| formula | symmetry | method | bulk modulus B [GPa] |
|---|---|---|---|
| Ag7CuAu | Cm | PET-OMat-S (machine-learned potential) | 93 |
| BaPb4Se5 | Immm | PBEsol | 50 |
| Ti7Rh | Immm | MACE-MPA-0 (machine-learned potential) | 137 |
| FeCo3Pt4Ni6 | Pm | MACE-MPA-0 (machine-learned potential) | 209 |